DFT results

HSE06 on r²SCAN geometries predicts that CdTe (space group F-43m) doped with 9.0×10²⁰ cm⁻³ Cl occupying 6.25% of the Te sublattice (periodic array of neutral dopants, at the undoped r2SCAN+rVV10 lattice, no spin-orbit coupling) (remark: not checked against measurements; the mass is rough, as the band is strongly mixed) has a band velocity at the Fermi surface normalized to the undoped band's (corrected for the dopant array's band folding) of 0.97. TASK on r²SCAN geometries gives GaAs (F-43m) with Sn on 3.12% of the As sites (6.9×10²⁰ cm⁻³) (periodic array of neutral dopants, at the undoped r2SCAN lattice, no spin-orbit coupling) (remark: not checked against measurements; the mass is rough, as the band is strongly mixed) a band velocity at the Fermi surface normalized to the undoped band's (corrected for the dopant array's band folding) of 1.01. r2SCAN predicts that Zn2SnO4 (P4122) with Cl on 6.25% of the O sites (3.1×10²¹ cm⁻³) (periodic array of neutral dopants, site beside 3 Zn and 1 Sn, at the undoped r2SCAN lattice, no spin-orbit coupling) (remark: not checked against measurements) has a band velocity at the Fermi surface normalized to the undoped band's (corrected for the dopant array's band folding) of 0.95, a fraction of spectral weight remaining in the unfolded band at the Fermi surface (FS) of 89 %, a Cl-derived fraction of the band at the Fermi level EF of 3.8 % and a band weight on replaced host atom (undoped, at FS) of 3.6 %. TASK on r²SCAN geometries predicts that GaSb (F-43m) with Tl on 3.12% of the Ga sites (5.5×10²⁰ cm⁻³) (periodic array of neutral dopants, at the undoped r2SCAN+rVV10 lattice, no spin-orbit coupling) (remark: not checked against measurements) has a CB velocity ratio (doped/undoped, corrected for zone folding, at the EF expected for 1 e⁻ per dopant) of 1, a spectral weight retained by the unfolded CB at the energy that one electron per dopant would fill it to of 97 %, a projection of the conduction band onto Tl atoms at the Fermi energy for one electron per dopant atom of 2.9 % and a contribution of the replaced host atom to the conduction band before doping, at the Fermi level for one electron per dopant of 1.5 %. TASK on r²SCAN geometries predicts that GaAlAs2 (P-4m2) with C on 6.25% of the As sites (1.4×10²¹ cm⁻³) (ordered alloy, periodic array of neutral dopants, at the undoped r2SCAN lattice, no spin-orbit coupling) (remark: not checked against measurements) has a band velocity at the Fermi surface normalized to the undoped band's (corrected for the dopant array's band folding) of 0.97, a fraction of spectral weight remaining in the unfolded band at the Fermi surface (FS) of 91 %, a C-derived fraction of the band at the Fermi level EF of 2.1 % and a band weight on replaced host atom (undoped, at FS) of 4.9 %. LAK on r²SCAN geometries gives GaP (space group F-43m) doped with 7.7×10²⁰ cm⁻³ Si occupying 3.12% of the Ga sublattice (periodic array of neutral dopants, at the undoped r2SCAN lattice, no spin-orbit coupling) (remark: not checked against measurements) a band velocity at the Fermi surface normalized to the undoped band's (corrected for the dopant array's band folding) of 0.94, a fraction of spectral weight remaining in the unfolded band at the Fermi surface (FS) of 79 %, a Si-derived fraction of the band at the Fermi level EF of 5.7 % and a band weight on replaced host atom (undoped, at FS) of 1.9 %. HSE06 on r²SCAN geometries predicts that F-43m BP with [Ge_B] = 1.3×10²¹ cm⁻³ (3.12% of B sites) (periodic array of neutral dopants, at the undoped r2SCAN lattice, no spin-orbit coupling) (remark: not checked against measurements) has a band velocity at the Fermi surface normalized to the undoped band's (corrected for the dopant array's band folding) of 1.02, a fraction of spectral weight remaining in the unfolded band at the Fermi surface (FS) of 78 %, a Ge-derived fraction of the band at the Fermi level EF of 6.7 % and a band weight on replaced host atom (undoped, at FS) of 1.2 %. r2SCAN predicts that Zn2SnO4 (P4122) with Ce on 12.5% of the Sn sites (1.5×10²¹ cm⁻³) (periodic array of neutral dopants, at the undoped r2SCAN lattice, no spin-orbit coupling) (remark: not checked against measurements) has a CB velocity ratio (doped/undoped, corrected for zone folding, at the EF expected for 1 e⁻ per dopant) of 0.97, a spectral weight retained by the unfolded CB at the energy that one electron per dopant would fill it to of 81 %, a projection of the conduction band onto Ce atoms at the Fermi energy for one electron per dopant atom of 6.2 % and a contribution of the replaced host atom to the conduction band before doping, at the Fermi level for one electron per dopant of 2.7 %. TASK on r²SCAN geometries gives GaAs (space group F-43m) doped with 6.9×10²⁰ cm⁻³ B occupying 3.12% of the Ga sublattice (periodic array of neutral dopants, at the undoped r2SCAN lattice, no spin-orbit coupling) (remark: not checked against measurements) a CB velocity ratio (doped/undoped, corrected for zone folding, at the EF expected for 1 e⁻ per dopant) of 0.99, a spectral weight retained by the unfolded CB at the energy that one electron per dopant would fill it to of 82 %, a projection of the conduction band onto B atoms at the Fermi energy for one electron per dopant atom of 4.3 % and a contribution of the replaced host atom to the conduction band before doping, at the Fermi level for one electron per dopant of 1.9 %. r2SCAN gives InAlP2 (P-4m2) with Be on 12.5% of the Al sites (1.4×10²¹ cm⁻³) (ordered alloy, periodic array of neutral dopants, at the undoped r2SCAN lattice, no spin-orbit coupling) (remark: not checked against measurements) a band velocity at the Fermi surface normalized to the undoped band's (corrected for the dopant array's band folding) of 1.01, a fraction of spectral weight remaining in the unfolded band at the Fermi surface (FS) of 94 %, a Be-derived fraction of the band at the Fermi level EF of 1.2 % and a band weight on replaced host atom (undoped, at FS) of 0.7 %. LAK on r²SCAN geometries gives α-phase Ga2O3 (space group R-3c) with 3.12% of the Ga atoms replaced by Al (1.3×10²¹ cm⁻³) (periodic array of neutral dopants, at the undoped r2SCAN lattice, no spin-orbit coupling) (remark: not checked against measurements) a CB velocity ratio (doped/undoped, corrected for zone folding, at the EF expected for 1 e⁻ per dopant) of 0.99, a spectral weight retained by the unfolded CB at the energy that one electron per dopant would fill it to of 99 %, a projection of the conduction band onto Al atoms at the Fermi energy for one electron per dopant atom of 0.4 % and a contribution of the replaced host atom to the conduction band before doping, at the Fermi level for one electron per dopant of 1.7 %. HSE06 on r²SCAN geometries predicts that diamond (Fd-3m) with Sb_C defects at a concentration of 5.5×10²¹ cm⁻³ (site fraction 3.12%) (periodic array of neutral dopants, at the undoped r2SCAN lattice, no spin-orbit coupling) (remark: not checked against measurements) has a band velocity at the Fermi surface normalized to the undoped band's (corrected for the dopant array's band folding) of 0.93, a fraction of spectral weight remaining in the unfolded band at the Fermi surface (FS) of 82 %, a Sb-derived fraction of the band at the Fermi level EF of 22 % and a band weight on replaced host atom (undoped, at FS) of 3.1 %.